Computed values

Q: What does r²SCAN give for Fe3Si (Fm-3m) (remark: not an altermagnet)?
A: The current spin polarization P (maximized over direction) is 0.00 %, the maximum altermagnetic spin splitting is 0.00 eV and the average AM spin splitting is 0.000 eV.

Q: What does r2SCAN+rVV10 give for the (0001) surface of ScInTe3 (R3m) (remark: may be polar)?
A: The surface energy per unit area is 0.23 J/m2.